Simulation summary

ordered Mg0.9375Cd0.0625 (No. 187) by DFT (r2SCAN) -> line resistivity at 8 nm linewidth and 300 K (square cross-section, r2SCAN with any spin-orbit coupling correction) 18.0 μΩ·cm, Drude transport lifetime τ_tr at room temperature 19.5 fs, r2SCAN Ziman electron-phonon resistivity at 77 K, SOC-corrected where applicable 0.85 μΩ·cm, r2SCAN plasma frequency 6.25 eV, relative increase in electron-phonon resistivity with temperature at room temperature in r²SCAN (spin-orbit correction included, if any) 0.374 % per K, r2SCAN electrical resistivity anisotropy ratio (max/min, including any SOC correction) 1.09
ThMn2Co3 (P6/mmm), (30-31) surface by DFT (r2SCAN) -> E_surf 1.80 J m-2